We ran r²SCAN+rVV10 on HfSeS (No. 11) and found that its per-atom electron population of the occupied Hf(5d) states is 2.6, its per-atom electron population of the occupied Se(4p) states is 4.5, its mean energy of the filled selenium 4p states measured from the valence band edge is -2.31 eV, its per-atom electron population of the occupied S(3p) states is 4.6 and its mean energy of the filled sulfur 3p states measured from the valence band edge is -2.92 eV.